DFT results

| Formula | Space group | Method | Incompressibility [GPa] |
|---|---|---|---|
| Zn2Sn2Sb3P | C2 | r²SCAN+rVV10 | 55 |
| CdZn2S3 | Cc | r2SCAN | 72 |
| WMn2B4 | Immm | r2SCAN | 274 |
| C30H32N6NiO4P2S4 | P-1 | r²SCAN+rVV10 | 11 |